Computed values

Calculations on CaTeO3 in P21/c with DD-r2SCANH with spin-orbit coupling yield a computed band gap of 5.41 eV.